At the LDA level, niobium on the magnesium site (Nb(Mg)) in Mg2SiO4 [I41/amd] (1 out of 8) (remark: doubtful: the moment doesn't fit the electron count, so bands are partly filled on this k-mesh) shows a total spin magnetic moment of the cell of 2.253 μ_B and a highest spin moment of any atom of 1.578 μ_B.